Simulation summary

r2SCAN with HSE06 band edges predicts that a vacancy on the F sublattice in RbNa₂TmF₆ [R3, no. 146] (9b site (0.01, 0.34, 0.13)) (remark: 4f levels left out) has a (0/+) charge transition level above the VBM of 7.06 eV, a (0/+) charge transition level below the CBM of 1.46 eV, a (-/0) charge transition level above the VBM of 8.03 eV and a (-/0) charge transition level below the CBM of 0.50 eV.

r2SCAN with HSE06 band edges predicts that Eu incorporated on the Ag sublattice in 2H delafossite AgAlO₂ (remark: further charges may be stable) has a (+/2+) charge transition level above the VBM of 1.20 eV and a (+/2+) charge transition level below the CBM of 1.65 eV.

r2SCAN with HSE06 band edges predicts that a vacancy on the Ag sublattice in AgAuO₂ [P2₁/c, no. 14] has a (-/0) charge transition level above the VBM of 0.12 eV and a (-/0) charge transition level below the CBM of 1.69 eV.

HSE06 predicts that a vacancy on the Mg sublattice in ordered Mg₀.₇₅Hg₀.₂₅Se [P4̄3m, no. 215] has a (3+/4+) charge transition level above the VBM of 0.13 eV, a (3+/4+) charge transition level below the CBM of 2.20 eV, a (2+/3+) charge transition level above the VBM of 0.15 eV, a (2+/3+) charge transition level below the CBM of 2.18 eV, a (0/2+) charge transition level above the VBM of 0.72 eV and a (0/2+) charge transition level below the CBM of 1.61 eV.

DD-RSH-CAM gives a vacancy on the Cu sublattice in CaCuSF [P4/nmm, no. 129] a (-/0) charge transition level above the VBM of 0.11 eV and a (-/0) charge transition level below the CBM of 3.71 eV.

HSE06 gives Y vacancy in Y4Ga2O9 [P21/c] (site 4e at 0.41 0.63 0.06) (remark: further charges may be stable) a (+/3+) charge transition level above the VBM of 0.74 eV, a (+/3+) charge transition level below the CBM of 4.60 eV, a (0/+) charge transition level above the VBM of 1.39 eV, a (0/+) charge transition level below the CBM of 3.95 eV, a (-/0) charge transition level above the VBM of 1.48 eV and a (-/0) charge transition level below the CBM of 3.86 eV.

HSE06 gives Sm incorporated on the Y sublattice in Y₂ScInS₆ [R3, no. 146] (3a site at (0, 0, 0.5)) (remark: 4f levels left out) a (0/2+) charge transition level above the VBM of 0.42 eV and a (0/2+) charge transition level below the CBM of 2.23 eV.

r2SCAN with HSE06 band edges predicts that interstitial H in Rb2SbB3O8 [P21/c] has a (-/+) charge transition level above the VBM of 3.74 eV and a (-/+) charge transition level below the CBM of 1.93 eV.